{"compound": "ZrPI", "system": "sheet, +2% biaxial strain in its plane", "method": "HSE06@PBE", "remark": "doubtful", "electron affinity χ [eV]": 4.27}
{"compound": "KLaTi2O6", "space_group": "No. 121", "system": "biaxially strained by +1.6% in the (001) plane, cell otherwise fixed", "method": "DFT-PBE", "strain energy [meV/atom]": 6.846, "avg. in-plane stress (+ = tension) [GPa]": 5.808}
{"compound": "antimony tritelluride", "system": "ultrathin sheet", "method": "DFT-PBE", "electron affinity χ [eV]": 4.18}
{"compound": "Hf5C2N3", "space_group": "I4/mmm", "method": "DFT-PBE", "formation energy [eV per atom]": -1.60}
{"compound": "Pb4Zr2Sb2O13", "space_group": "No. 44", "system": "at 6 gigapascals", "method": "DFT-PBEsol", "directionally averaged hole effective mass (harmonic mean) [m₀]": 0.837}
{"compound": "CsCl-type NiMn", "method": "DFT-r2SCAN", "near-Fermi-level density of states (DOS, window half-width ≈ 0.2 eV) [states/eV per atom]": 0.521, "spin polarization near the Fermi level [%]": -42.78, "largest local spin magnetic moment μ_spin [μB]": 3.807}
{"compound": "MgZn2O3", "space_group": "No. 164", "system": "at 12 gigapascals", "method": "PBE+D4", "remark": "without LO-TO splitting", "maximum zone-center phonon frequency (no LO-TO splitting) [cm-1]": 599}
{"compound": "TbFeB4", "space_group": "No. 55", "method": "DFT-PBE", "atomic volume [Å3/atom]": 9.5}
{"compound": "GaAl3N4", "space_group": "P-43m", "system": "-3% biaxial strain in the (001) plane", "method": "DFT-PBEsol", "atomic volume [Å3/atom]": 10.4}
{"compound": "γ-germanium(IV) nitride", "space_group": "No. 227", "system": "at 6 gigapascals", "method": "DFT-PBEsol", "remark": "doubtful", "directionally averaged hole effective mass (harmonic mean) [m₀]": 0.748}
{"compound": "Al3As2Sb", "space_group": "I-4m2", "method": "MS2", "formation energy [eV per atom]": -0.45}
{"compound": "ordered Bi2Se1.5Te1.5", "space_group": "No. 10", "method": "rev-vdW-DF2", "remark": "doubtful: the gap is so narrow that the bands may be inverted", "directionally averaged hole effective mass (harmonic mean) [m₀]": 0.112}
{"compound": "Ge4S2SeTe", "space_group": "Pm", "system": "+1% biaxial strain in the (001) plane", "method": "rev-vdW-DF2", "cell length a [Å]": 4.505, "b-axis lattice constant [Å]": 3.913, "lattice parameter c [Å]": 10.88, "crystallographic density Dx [g/cm³]": 4.860, "mean nearest-neighbor separation [Å]": 2.512, "minimum distance from S to its nearest neighbors [Å]": 2.419}
{"compound": "Ge2STe", "space_group": "Cm", "system": "+2% biaxial strain in the (001) plane", "method": "DFT-PBEsol", "strain energy [meV/atom]": 3.793, "avg. in-plane stress (+ = tension) [GPa]": 1.411}
{"compound": "rhombohedral LN", "space_group": "No. 161", "system": "(0001) in-plane biaxial strain of -0.75%", "method": "SCAN", "directionally averaged hole effective mass (harmonic mean) [m₀]": 1.859}
{"compound": "BaSrHf2O6", "space_group": "No. 123", "system": "sheared by +1.2% between the [110] and [001] axes", "method": "DFT-PBEsol", "strain energy [meV/atom]": 0.536, "shear stress [GPa]": 1.040}
{"compound": "Pb2SSe", "space_group": "P3m1", "method": "PET-OMAD-S (machine-learned potential)", "remark": "without LO-TO splitting", "maximum zone-center phonon frequency (no LO-TO splitting) [cm-1]": 162}
{"compound": "HfVCSi", "space_group": "No. 160", "method": "AM05", "magnetization M [Bohr magnetons per atom]": 0.10}
{"compound": "SbFeO3", "space_group": "R3c", "method": "PBE+U", "largest local spin magnetic moment μ_spin [μB]": 4.240}
{"compound": "cesium lead tribromide", "space_group": "No. 140", "method": "WC", "remark": "doubtful: it includes the strain energy of another functional's geometry", "energy relative to the Pnma phase [meV/atom]": 6.19}
{"compound": "tantalum(V) oxide", "space_group": "No. 65", "system": "biaxially strained by -3.6% in the (001) plane, cell otherwise fixed", "method": "HSE06@PBE", "calculated energy band gap [eV]": 4.02, "observed": "unstrained Ta2O5 (phase not stated): band gap = 4.0 eV (approximate)"}
{"compound": "wurtzite aluminum nitride", "method": "AM05", "calculated energy band gap [eV]": 4.04, "observed": "band gap = 6.2 eV (2H, 300 K)"}
{"compound": "Cd3Al", "space_group": "No. 187", "method": "LDA (VWN)", "calculated energy band gap [eV]": 0.00}
{"compound": "tungsten disulphide", "system": "ultrathin sheet", "method": "HSE03", "VBM depth below vacuum [eV]": 5.97}
{"compound": "CdGeTi2O6", "space_group": "No. 146", "method": "DFT-PBE", "K0 [GPa]": 108}
{"compound": "Pb2BiNbO6", "space_group": "No. 123", "system": "same cell size and shape as Ba2BiNbO6", "method": "revPBE", "calculated energy band gap [eV]": 0.00}
{"compound": "strontium lanthanum gallate", "space_group": "No. 107", "system": "(110) in-plane biaxial strain of +1.5%", "method": "DFT-PBEsol", "effective mass of electrons [m₀]": 0.66}
{"compound": "Hg5Zn3S7Se", "space_group": "No. 156", "system": "(11-20) in-plane biaxial strain of -1.5%", "method": "DFT-HSE06", "remark": "doubtful: the step to a band edge, which was taken from another method's bands, may not hold here", "calculated energy band gap [eV]": 0.33}
{"compound": "ordered Hf0.25Ti0.75O2", "space_group": "No. 12", "system": "sheared by +3.6% between the [001] and [010] axes", "method": "DFT-r2SCAN", "remark": "doubtful", "effective mass of electrons [m₀]": 0.99}
{"compound": "NbIr3", "space_group": "Pm-3m", "method": "DFT-r2SCAN", "near-Fermi-level density of states (DOS, window half-width ≈ 0.2 eV) [states/eV per atom]": 0.344, "average Fermi velocity [10⁵ m/s]": 6.560, "G_Hill [GPa]": 219.4, "Hill Young's modulus EH [GPa]": 541.4, "elastic modulus C11 [GPa]": 560.4, "elastic modulus C12 [GPa]": 227.8}
{"compound": "Cd2HgZn3Te6", "space_group": "No. 156", "method": "Stillinger-Weber (force field)", "elastic modulus C44 [GPa]": 15.74}
{"compound": "Cd3MgS2Se2", "space_group": "No. 35", "method": "DFT-PBEsol", "remark": "without LO-TO splitting", "maximum zone-center phonon frequency (no LO-TO splitting) [cm-1]": 325}